orthorhombic Cd2HgSe3 [Cmc21, #36] by r²SCAN (remark: without LO-TO splitting) -> highest phonon wavenumber at q = 0 (without LO–TO splitting) 189 cm⁻¹
tetragonal CaZn4S5 [I-4m2, #119] by GGA-PBEsol (remark: without LO-TO splitting) -> highest phonon wavenumber at q = 0 (without LO–TO splitting) 366 cm⁻¹
hexagonal La2Ni2GeAs [P-6m2, #187] by SevenNet-l3i5 (machine-learned potential) (remark: without LO-TO splitting) -> highest phonon wavenumber at q = 0 (without LO–TO splitting) 190 cm⁻¹
rhombohedral Al2NP [R3m, #160], -1.5% (0001) biaxial strain by GGA-PBEsol (remark: without LO-TO splitting) -> highest phonon wavenumber at q = 0 (without LO–TO splitting) 642 cm⁻¹
rhombohedral MgZn2In2O6 [R3m, #160], -2% (11-20) biaxial strain by r²SCAN (remark: without LO-TO splitting) -> highest phonon wavenumber at q = 0 (without LO–TO splitting) 724 cm⁻¹
cubic Ba2InPO6 [Fm-3m, #225], +2.25% equibiaxial strain in (001), other strain components zero by HSE06 (remark: without LO-TO splitting) -> highest phonon wavenumber at q = 0 (without LO–TO splitting) 725 cm⁻¹
rhombohedral YHfN2 [R-3m, #166] by optB88-vdW (remark: without LO-TO splitting) -> highest phonon wavenumber at q = 0 (without LO–TO splitting) 552 cm⁻¹
B2 TiCo [Pm-3m, #221], +2% (110) biaxial strain by GGA-PBEsol (remark: without LO-TO splitting) -> highest phonon wavenumber at q = 0 (without LO–TO splitting) 234 cm⁻¹
YHfInAl [P4mm] by HSE06 (remark: without LO-TO splitting) -> highest phonon wavenumber at q = 0 (without LO–TO splitting) 288 cm⁻¹
Sc2CuPd [Fm-3m] by HSE06 (remark: without LO-TO splitting) -> highest phonon wavenumber at q = 0 (without LO–TO splitting) 246 cm⁻¹
monoclinic LaThN2I [P21/m, #11], pressurized to 2 GPa by HSE06 (remark: without LO-TO splitting) -> highest phonon wavenumber at q = 0 (without LO–TO splitting) 623 cm⁻¹
tetragonal ZrPd6In [P4/mmm, #123] by GGA-PBEsol (remark: without LO-TO splitting) -> highest phonon wavenumber at q = 0 (without LO–TO splitting) 206 cm⁻¹
tetragonal Ca8AgPd3 [P422, #89] by PET-MAD-S 1.6 (machine-learned potential) (remark: without LO-TO splitting) -> highest phonon wavenumber at q = 0 (without LO–TO splitting) 206 cm⁻¹
MnCuGa [P63/mmc], +2.4% biaxial strain in the (11-20) plane, other dimensions held by SevenNet-l3i5 (machine-learned potential) (remark: without LO-TO splitting) -> highest phonon wavenumber at q = 0 (without LO–TO splitting) 228 cm⁻¹
monoclinic Y6P3TeSe2 [C2/m, #12] by GGA-PBEsol (remark: without LO-TO splitting) -> highest phonon wavenumber at q = 0 (without LO–TO splitting) 332 cm⁻¹
monoclinic YSeO3F [P21/m, #11], +0.75% uniaxial deformation along [100] by GGA-PBEsol (remark: without LO-TO splitting) -> highest phonon wavenumber at q = 0 (without LO–TO splitting) 838 cm⁻¹